Hf5CuZn4 (#123) was studied in r2SCAN, where its D(E) averaged from about 0.2 eV below to about 0.2 eV above EF equals 0.665 states/eV per atom.

Within LDA, Hf3AuCu2Zn3(10-10) (#189) (thickness t = 6.0 Å) is found to have a D(E) averaged from about 0.2 eV below to about 0.2 eV above EF of 1.240 states/eV per atom.

The (110) surface of Ca4Mg (I4/m) (13.6 Å film) was studied in PBEsol, where its D(E) averaged from about 0.2 eV below to about 0.2 eV above EF equals 1.417 states/eV per atom.

Within SOGGA, Au2Pd3Sn2 (C2/m) is found to have a D(E) averaged from about 0.2 eV below to about 0.2 eV above EF of 0.324 states/eV per atom.

Pt4Sn(110) (#87) (thickness t = 8.9 Å) was studied in vdW-DF2, where its D(E) averaged from about 0.2 eV below to about 0.2 eV above EF equals 0.797 states/eV per atom.

Within r2SCAN+SOC, the (001) surface of Ta2MoGe2Si4 (C2) (13.2 Å film) is found to have a D(E) averaged from about 0.2 eV below to about 0.2 eV above EF of 0.548 states/eV per atom.

CaIr2Sn2(110) (#129) (thickness t = 8.7 Å) was studied in HSE06, where its D(E) averaged from about 0.2 eV below to about 0.2 eV above EF equals 0.369 states/eV per atom.

A (110) slab of LaY4Au5 (roughly 10 Å in thickness, outermost Au sites occupied by Ag) was studied in r2SCAN (remark: doubtful), where its D(E) averaged from about 0.2 eV below to about 0.2 eV above EF equals 0.892 states/eV per atom.

Ti2Nb3Ru5 (#12) was studied in r2SCAN, where its D(E) averaged from about 0.2 eV below to about 0.2 eV above EF equals 0.647 states/eV per atom.

Within r2SCAN, BaNi2Ge(10-10) (#194) (thickness t = 3.6 Å) (remark: doubtful) is found to have a D(E) averaged from about 0.2 eV below to about 0.2 eV above EF of 1.078 states/eV per atom.

Within r2SCAN+rVV10, the (100) surface of NbRhNi (Amm2) (9.6 Å film) is found to have a D(E) averaged from about 0.2 eV below to about 0.2 eV above EF of 0.744 states/eV per atom.

TaMo10(110) (#12) (thickness t = 8.3 Å) was studied in r2SCAN, where its D(E) averaged from about 0.2 eV below to about 0.2 eV above EF equals 0.860 states/eV per atom.